At the LAK on r²SCAN geometries level, an O atom (bonded to 1 Ga and 3 Zn; 2.96 Å from the defect) at an O vacancy holding one H (charge +1; as H on metal; the missing O was bonded to 2 Ga and 2 Zn; nearest metals Ga at 1.8 Å, Ga at 1.9 Å, Zn at 2.5 Å, Zn at 2.7 Å and Zn at 3.3 Å) in amorphous In-Ga-Zn oxide (In:Ga:Zn = 1:1:4) (remark: such values missed their lab check; a learned potential made the glass; includes a lasting rearrangement of the glass) shows a ¹⁷O NMR quadrupolar coupling parameter C_Q of -2.76 MHz.